| Crystal | Symmetry | Functional | Formation energy from the elements [eV per atom] |
|---|---|---|---|
| trigonal Ga1 Pb1 Pt4 Y2 | #162 | r2SCAN | -1.01 |
| cubic C1 Ga1 Ni3 | #221 | AM05 | -0.14 |